Calculated properties

PBEsol run on Au2GaSn2 in Cmc21 finished: elastic-constant Debye temperature TD = 163.0 K
PBEsol+DMFT run on Na2RuBr6 in R-3 finished: largest lasting magnetic moment of any d shell in the paramagnetic regime = 1.763 μB, largest unscreened (instantaneous) d-shell local moment = 2.156 μB
SOGGA run on trigonal Zn3PrBi2 in No. 164, under biaxial strain of +3.6% in the (0001) plane, other dimensions fixed finished: average DOS within approximately ±0.2 eV of the Fermi level = 1.591 states/eV per atom, spin polarisation in the vicinity of the Fermi level = 78.88 %, maximum atom-resolved spin moment = 2.136 μB
HSE06+D3(BJ) run on C22H12Se4 in P-1 finished: electron band mass = 1.94 mₑ
PBEsol run on monoclinic Co3CuNi4 in No. 8 finished: D_calc = 9.390 g/cm³, mean distance to the closest neighbouring atom = 2.426 angstrom, lattice parameter along the a axis = 16.13 angstrom, lattice parameter b = 2.442 angstrom, c-axis lattice parameter = 4.288 angstrom, angle β between the conventional lattice vectors a and c = 95.55 deg
HSE06 run on trigonal Nb2Ru7Co in No. 156 finished: calculated bandgap energy = 0.0 eV
PBEsol+SOC run on tetragonal Li3CrO8 in No. 121 (remark: doubtful) finished: electron band mass = 2.67 mₑ
MACE-MPA-0 (machine-learned potential) run on Cu2HgSiS3Se in Cm finished: lowest zone-center optical phonon frequency (negative if imaginary) = 33.35 cm-1